First-principles data

Crystal & Symmetry & System & Theory & Remark & Energy of substitution [eV] \\
\hline
monoclinic Ti3WGe4Si4 & P2 & Nb_Ti center (next to 6 Ge, 4 Si, 2 Ti and 2 W), 1 in 6 & PBEsol & - & 0.41 \\
tetragonal Ca8BiSb5 & I-4 & In_Sb center (site 1 of 2), 1 in 10 & PET-OMAD-S (machine-learned potential) & - & 1.35 \\
trigonal Ta2Nb3C2N3 & P3m1 & Se_C center (next to 6 Ta), 1 in 8 & r2SCAN & - & 1.63 \\
orthorhombic Ti5Ga2Sn & Fmmm & Al_Sn center, 1 in 4 & PBEsol & - & 0.68 \\
orthorhombic Cd4SSe2Te & Pma2 & Bi_Cd center (next to 1 S, 1 Se and 2 Te), 1 in 16 & PET-OMAD-S (machine-learned potential) & - & 1.20 \\
tetragonal TiTaSn4 & I4/mcm & Mo_Ti center, 1 in 4 & HSE06 & - & 1.26 \\
cubic Co2AlGe & Fm-3m & Si_Al center, 1 in 8 & PET-OMat-S (machine-learned potential) & - & 0.44 \\
tetragonal Ag5Cu3 & P4mm & Cd_Cu center (site 1 of 3), 1 in 12 & PBEsol & - & -0.12 \\
orthorhombic ordered Cd0.75Hg0.25Se & Pmn21 & S_Se center (site 1 of 3), 1 in 16 & r2SCAN+D3(BJ) & doubtful: it includes the strain energy of another functional's geometry & -0.17 \\
tetragonal RuSn2 & I4/mcm & Rh_Ru center, 1 in 8 & r2SCAN+SOC & doubtful: it includes the strain energy of another functional's geometry & -0.87 \\
rhombohedral Mg2ScWO6 & R3 & Sr_Mg center (site 2 of 2), 1 in 8 & PET-OMAD-S (machine-learned potential) & - & 0.15 \\
MgInSiN3 & Cc & Al substituting for Si, 1 in 8 & LDA & doubtful: it includes the strain energy of another functional's geometry & 2.14 \\
trigonal TiSi2 & P3212 & Bi_Si center, 1 in 18 & PBEsol & - & 2.08 \\
trigonal MgScGa & P31m & Cd_Ga center (next to 6 Mg and 3 Sc), 1 in 9 & LDA & doubtful: it includes the strain energy of another functional's geometry & 0.57 \\
La2Ni2GeSi & P4mm & Ga substituting for Si, 1 in 4 & PET-MAD-S 1.6 (machine-learned potential) & - & 0.45 \\
Nb2CSe2 & - & P_C center in a sheet, 1 in 9 & HSE06 & doubtful: the cells may differ in a second way, such as a distortion that only some of them made, so their differences needn't come from the stated change & -0.09 \\
orthorhombic TaW4Mo3 & Pmmm & Cr_Mo center (site 1 of 2), 1 in 12 & MACE-MPA-0 (machine-learned potential) & - & 0.35 \\
monoclinic Cu2SiS3 & Cc & B_Si center, 1 in 6 & PET-MAD-S 1.6 (machine-learned potential) & - & 0.60 \\
CsCl-type BeTi & - & Zr_Ti center, 1 in 32 & MACE-MPA-0+D3(BJ) (machine-learned potential) & - & 0.40 \\
monoclinic TaSe3 & P21/m & Au_Ta center (site 1 of 2), 1 in 12 & r2SCAN+rVV10 & - & 4.94 \\
trigonal RhCu2 & P-3m1 & Co_Rh center, 1 in 9 & rev-vdW-DF2 & doubtful: it includes the strain energy of another functional's geometry & 0.14 \\
YPdGe2 & C2/m & Au substituting for Pd, 1 in 8 & LDA & doubtful: it includes the strain energy of another functional's geometry & 1.00 \\
orthorhombic Mg3MnO4 & Cmmm & Ni_Mn center, 1 in 8 & r2SCAN+rVV10 & - & 1.36 \\
tetragonal Ba2SrIn & P4/mmm & La_Sr center, 1 in 8 & HSE06 & - & 1.14 \\